Computed values

Calculations on tetragonal Mo1 Si2 Ti2 (space group P4/mbm) (on the lattice of V2MoSi2) with HSE06 yield a density of states within about 0.2 eV of the Fermi level of 0.273 states/eV per atom.